Calculated properties

TiSnS4 (P-4m2) by DFT-PBEsol -> theoretical band gap 0.29 eV